- SrMgZn in P-6m2, #187, (11-20) facet, film thickness 4.8 Å: DFT-r2SCAN (remark: doubtful) density of states within about 0.2 eV of the Fermi energy 0.886 states/eV per atom
- Sn3SiSeO7 in C2, #5: DFT-r2SCAN mean atomic volume 13.9 Å³/atom
- ordered Sr0.5Ca2.5Zn2 in P4/mmm, #123, (110) facet, film thickness 10.4 Å: DFT-HSE06 work function Φ 2.96 eV
- ordered Ga0.5Al0.5Se0.5S0.5 in P-3m1, #164, 2D form, 1 monolayer: rVV10 cleaving energy 0.31 J m-2
- Pd5Sn in C2/m, #12, (100) facet, film thickness 4.1 Å: HSEsol density of states within about 0.2 eV of the Fermi energy 0.428 states/eV per atom
- CsAcSSe in R3m, #160, neutral H interstitial (H_i), 28 atoms per supercell: DFT-HSE06 calculated max. energy gap near EF 1.765 eV, calculated ε(lowest unoccupied) − ε(highest occupied) 1.765 eV, largest on-site spin moment 0.201 Bohr magnetons
- Ba2In2O5 in C2/m, #12, Pb on the In site (Pb_In), 1-in-8 replacement: r2SCAN+rVV10 (remark: doubtful: it includes the strain energy of another functional's geometry) ΔE_sub 2.24 eV
- Sr2CdO3 in Immm: sX-LDA (remark: doubtful) harmonic mean of the directional hole effective masses 1.191 mₑ
- Ca4Zn3Sn in R-3m, #166, (10-10) facet, film thickness 7.5 Å: HISS (remark: doubtful: it includes the strain energy of another functional's geometry) E_surf 0.76 J m-2
- TaPd8 in I4/mmm, #139: v2-sregTM density of states within about 0.2 eV of the Fermi energy 0.765 states/eV per atom
- ZrMnGe in I4/mmm, #139, (001) facet, film thickness 13.5 Å: r2SCAN+rVV10 magnetic moment 1.05 Bohr magnetons per atom
- Ti2C in I41/amd, #141: rMS-RPBEl density of states within about 0.4 eV of the Fermi energy 0.487 states/eV per atom
- KNaMnH6 in F-43m: DFT-PBEsol speed of sound (shear waves, polycrystal) 2.279 km/s, Debye temperature (elastic) 323.5 K
- BeCdSnSiP4 in I-4: DFT-r2SCAN stiffness matrix element C33 130.6 GPa, stiffness matrix element C44 58.56 GPa, energy relative to the composition-weighted average of BeCdSn2P4 and BeCdSi2P4 in their I-4 forms 30.89 meV atom⁻¹, VRH Poisson's ratio 0.258, longitudinal acoustic velocity (polycrystalline average) 6.002 km/s, speed of sound (shear waves, polycrystal) 3.426 km/s
- Rb2CrCl4 in I4/mmm, #139, (100) facet, film thickness 7.4 Å: PBEsol+DMFT largest persistent d-electron local moment in the paramagnet 3.957 Bohr magnetons, maximum short-time (τ = 0) d-shell moment 4.006 Bohr magnetons
- MgZn2F6 in P-31m, #162, (10-10) facet, film thickness 17.7 Å: DFT-HSE06 E_surf 0.70 J m-2